- CsV(SO4)2 (space group P-3): r2SCAN+U rms thermal displacement of Cs atoms parallel to c at 298 K 0.175 Å, root mean square atomic displacement (Cs, ⊥ c, 298 K) 0.137 Å, rms thermal displacement of V atoms parallel to c at 298 K 0.113 Å, root mean square atomic displacement (V, ⊥ c, 298 K) 0.081 Å, rms thermal displacement of S atoms parallel to c at 298 K 0.108 Å, root mean square atomic displacement (S, ⊥ c, 298 K) 0.088 Å
- triclinic B2 Ca1 O8 Si2 (space group P-1, triclinic): r2SCAN √⟨u_a²⟩ of Ca at 298 K 0.073 Å, rms displacement of Ca along the b axis at 298 K 0.074 Å, rms thermal displacement of Ca atoms parallel to c at 298 K 0.131 Å, √⟨u_a²⟩ of Si at 298 K 0.055 Å, rms displacement of Si along the b axis at 298 K 0.057 Å, rms thermal displacement of Si atoms parallel to c at 298 K 0.052 Å